Computed values

r2SCAN+U gives Li2FeO3 [P21/c, No. 14] an E_f of -1.86 eV atom⁻¹.

r2SCAN+rVV10 gives Bi2NiTcO6 [R3] an energy lowering from the trial's own spin structure to the most stable one found, whether collinear or non-collinear of 0.0 meV per magnetic atom, an energy gain of noncollinear order at fixed geometry of 0.0 meV per magnetic atom, a stabilisation energy of non-collinear magnetic order with respect to the lowest-energy collinear order of 0.0 meV per magnetic atom, an energy gain of noncoplanar order over the lowest coplanar or collinear state of 0.0 meV per magnetic atom, an energy gain of the most stable spin configuration, collinear or otherwise, over ferromagnetic alignment of 69 meV per magnetic atom and a μ₀M (noncollinearity allowed) of 0.09 T.